First-principles data

1. interstitial H near the interface of Si3N4 on the polar faces of Al0.25Ga0.75N, 0.1 Å into the amorphous Si3N4 from interface 2, the N face, (000-1), of Al0.25Ga0.75N against Si3N4, bonded to 1 N at charge +1, bonded to 1 Si at charge -1: HISS (remark: one site in one model; a metastable level in HSE06; the H stays a proton, with its electrons on the stack's own atoms; the same calculation in HSE06 missed its lab check) (+1/0) charge transition level above the VBM of Al0.25Ga0.75N 4.03 eV, (0/-1) charge transition level above the VBM of Al0.25Ga0.75N 2.95 eV
2. interstitial H near the interface of SiO2 on the polar faces of Al0.25Ga0.75N, 1.5 Å into the amorphous SiO2 from interface 1, the metal face, (0001), of Al0.25Ga0.75N against SiO2, bonded to 1 O at charge +1, bonded to 1 Ga at charge -1: HSE06 (remark: one site in one model; this method missed its lab check) (+1/-1) charge transition level above the VBM of Al0.25Ga0.75N 2.55 eV, distance below the Al0.25Ga0.75N CBM of the Fermi level at which charge states +1 and -1 have equal formation energy 1.17 eV, Fermi level above the amorphous SiO2 VBM at which charge states +1 and -1 have equal formation energy 3.54 eV, trap level (+1/-1) below E_C of a-SiO2 3.93 eV
3. Ga vacancy near the interface of coherently strained Al0.25Ga0.75N on GaN(0001), 3.5 Å into the Al0.25Ga0.75N from interface 2, the N face, (000-1), of GaN against Al0.25Ga0.75N, at a site bonded to 4 N: HSE06 (remark: one site in one model; the defect moves or rebonds away from this site; includes a wider rearrangement of the stack; this method missed its lab check) (+3/0) charge transition level above the VBM of Al0.25Ga0.75N 0.94 eV, distance below the Al0.25Ga0.75N CBM of the Fermi level at which charge states +3 and 0 have equal formation energy 2.78 eV